DFT results

Calculations on a top Hf atom (originally bonded to 4 O and 3 Cl) carrying 2 CNCH3 on Cl-terminated (-111) surface of monoclinic HfO2 with 9.2 Cl atoms per nm² (1.31 nm² supercell) with r2SCAN+rVV10 (remark: a state may be metastable; includes the strain of a crowded layer) yield a q_Bader(Hf) of 2.53 e, a total ligand charge by Bader partitioning of 0.18 e, an outward movement of the Hf atom of 2.66 Å, a length of the shortest bond between Hf and a surface atom of 2.02 Å and a Nb(Hf–surface), remaining of 4.